Calculated properties

PBEsol ΔSCF on r2SCAN+rVV10 geometries gives a surface O atom (bonded to H, and to Sn of the adsorbate; 3.2 Å above the adsorbate-free surface's top heavy atom) beside reacted SnF4 (split into F3HOSn (with OH from the slab, on O) and F (on Al)) on hydroxylated α-Al2O3(0001) slab carrying 15.3 bridging OH groups per square nanometer of surface (θ = 0.73 nm⁻²) (remark: its lab check passed, but had no case like this; other products may be lower; less sure, as electrons probably drifted into a level that the hole pulls down) an EB(O 1s) (adsorbate-free surface E_vac = 0, calibrated to one experimental line) of 536.42 eV and an O 1s relative binding energy (substrate line set to zero) of 2.08 eV. HSE06 ΔSCF on r2SCAN+rVV10 geometries predicts that an O atom (bonded to 2 H, and to Hf of the surface; donating an H bond to O) of intact adsorbed H2O on hydroxylated monoclinic HfO2(-111), with 2.3 terminal OH and 2.3 bridging OH per nm² (coverage 0.76 per nm²) (remark: its lab check passed, but had no case like this) has an EB(O 1s) (adsorbate-free surface E_vac = 0, calibrated to one experimental line) of 538.47 eV and an O 1s relative binding energy (substrate line set to zero) of 3.27 eV. HSE06 ΔSCF on r2SCAN+rVV10 geometries gives an O atom (in C2H3O; bonded to C, and to Si of the surface) of reacted acetic acid (split into C2H3O (on N and Si) and OH (on Si)) on bare β-Si3N4(0001) (coverage 0.67 per nm²) (remark: its lab check passed, but had no case like this; the surface is metastable, as it has a lower form; other products may be lower; less sure, as electrons probably drifted into a level that the hole pulls down) an EB(O 1s) (adsorbate-free surface E_vac = 0, calibrated to one experimental line) of 538.97 eV. HSE06 ΔSCF on r2SCAN+rVV10 geometries predicts that an O atom (in C4H10AlO4; bonded to O and Al) of the adsorbed product of the step O-AlMe(OiPr)* + O3 → O-Al(OiPr)(OOOMe)* (earlier: AlMe2(OiPr) monomer binds at O-H and loses Me as CH4) on low-cristobalite SiO2 (101) facet terminated by single silanols at 4.9/nm² (θ = 0.61 nm⁻²) (remark: its lab check passed, but had no case like this; the product may have lower forms; less sure, as electrons probably drifted into a level that the hole pulls down) has an EB(O 1s) (adsorbate-free surface E_vac = 0, calibrated to one experimental line) of 538.55 eV and an O 1s relative binding energy (substrate line set to zero) of 0.60 eV. r2SCAN ΔSCF on r2SCAN+rVV10 geometries predicts that a surface O atom (bonded to H and Zr; accepting an H bond from O; 0.4 Å above the adsorbate-free surface's top heavy atom) beside intact adsorbed SiMe3(NMe2) on hydroxylated monoclinic ZrO2 (-111) facet with 4.5 μ-OH groups per nm² (θ = 0.75 nm⁻²) (remark: its lab check passed, but had no case like this; a bond of the surface opens) has an EB(O 1s) (adsorbate-free surface E_vac = 0, calibrated to one experimental line) of 535.35 eV, an O 1s relative binding energy (substrate line set to zero) of 0.69 eV, an O 1s initial-state shift vs. the substrate line of -0.36 eV and a relaxation contribution to the O 1s chemical shift with respect to the substrate peak of 1.05 eV. RPBE ΔSCF on r2SCAN+rVV10 geometries gives an O atom (in C7H5O2Ru; bonded to C, and to Ru of the surface; one of 2 alike) of reacted RuCpEt(CO)2 (split into C7H5O2Ru (on Ru) and C2H5 (on Ru)) on Ru(0001) with a quarter monolayer of atomic oxygen adsorbed at hcp hollows in a (2×2) arrangement (θ = 0.99 nm⁻²) (remark: its lab check passed, but had no case like this; other products may be lower) an O 1s binding energy (referenced to the Fermi level, calibrated to one measured line) of 531.12 eV. HSE06 ΔSCF on r2SCAN+rVV10 geometries predicts that a surface O atom (bonded to Ga and In; level with the surface's top heavy atom; one of 2 alike) of bare a-InGaZnO4 surface (remark: its lab check passed, but had no case like this; one small patch, and a learned potential made the glass) has a binding energy Eb of the oxygen 1s level with respect to the vacuum level on a scale anchored to one measured peak of 535.19 eV and an O 1s relative binding energy (substrate line set to zero) of -0.86 eV. HSE06 ΔSCF on r2SCAN+rVV10 geometries gives a surface O atom (bonded to 2 La, and to Hf of the adsorbate; 0.3 Å below the adsorbate-free surface's top heavy atom) beside the adsorbed product of the step O-H* + Hf(NMe2)4 → O-Hf(NMe2)3* + HNMe2 on hydroxylated hexagonal La2O3(0001), with 10.0 OH per nm² (coverage 0.83 per nm²) (remark: its lab check passed, but had no case like this; one of several forms of this termination; the surface is metastable, as it has a lower form; the product may have lower forms; a little less sure, as it converged slowly) an EB(O 1s) (adsorbate-free surface E_vac = 0, calibrated to one experimental line) of 532.26 eV. PBEsol ΔSCF on r2SCAN+rVV10 geometries gives an O atom (bonded to C) of intact adsorbed CO on bare Rh(111) (coverage 1.01 per nm²) an O 1s binding energy (referenced to the Fermi level, calibrated to one measured line) of 530.41 eV. PBEsol ΔSCF on r2SCAN+rVV10 geometries gives an O atom (in ClMoO2; bonded to Mo, and to Ti of the surface) of the adsorbed product of the step O-H* + MoO2Cl2 → O-MoO2Cl* + HCl on hydroxylated anatase TiO2(001) surface (4.7 terminal OH/nm²) (θ = 0.78 nm⁻²) (remark: its lab check passed, but had no case like this; the real surface's full reconstruction is left out; the product may have lower forms) an EB(O 1s) (adsorbate-free surface E_vac = 0, calibrated to one experimental line) of 536.23 eV and an O 1s relative binding energy (substrate line set to zero) of 0.55 eV. PBEsol ΔSCF on r2SCAN+rVV10 geometries gives a surface O atom (bonded to 4 Zn; 2.1 Å below the surface's top heavy atom; one of 6 alike) of hydroxylated (0001) slab of wurtzite ZnO (bridging OH: 5.6 nm⁻²) (remark: the slab has an unscreened polarization field) a binding energy Eb of the oxygen 1s level with respect to the vacuum level on a scale anchored to one measured peak of 533.30 eV. r2SCAN ΔSCF on r2SCAN+rVV10 geometries gives a surface O atom (bonded to Ir, and to C of the adsorbate; 0.9 Å above the adsorbate-free surface's top heavy atom) beside reacted hexafluorobutadiene (split into F (on Ir) and C4F5 (on Ir and O)) on (2×2) phase of fcc-site O on Ir(111) at 1/4 ML coverage (θ = 0.98 nm⁻²) (remark: its lab check passed, but had no case like this; other products may be lower) an O 1s binding energy (referenced to the Fermi level, calibrated to one measured line) of 531.78 eV. PBEsol ΔSCF on r2SCAN+rVV10 geometries predicts that an O atom (in C8H10O2Ru; bonded to C, and to 2 W of the surface) of reacted tricarbonyl(2,3-dimethylbutadiene)ruthenium (split into C8H10O2Ru (on W) and CO (on W)) on clean W(110) surface (θ = 0.88 nm⁻²) (remark: its lab check passed, but had no case like this; other products may be lower) has an O 1s binding energy (referenced to the Fermi level, calibrated to one measured line) of 531.49 eV. PBEsol ΔSCF on r2SCAN+rVV10 geometries gives an O atom (in CHO2; bonded to C, and to Mo of the surface; accepting an H bond from O) of reacted HCOOH (split into CHO2 (on Mo) and H (on O)) on half-monolayer (2×1) phase of O in triply coordinated sites on Mo(110) (θ = 0.89 nm⁻²) (remark: other products may be lower) an O 1s binding energy (referenced to the Fermi level, calibrated to one measured line) of 532.17 eV. r2SCAN ΔSCF on r2SCAN+rVV10 geometries gives an O atom (bonded to N) of intact adsorbed N2O on clean (100) surface of silicon with p(2×2) ordering of buckled dimers (θ = 0.85 nm⁻²) (remark: at best metastable, as a reacted form is lower; less sure, as electrons probably drifted into a level that the hole pulls down) an EB(O 1s) (adsorbate-free surface E_vac = 0, calibrated to one experimental line) of 535.85 eV.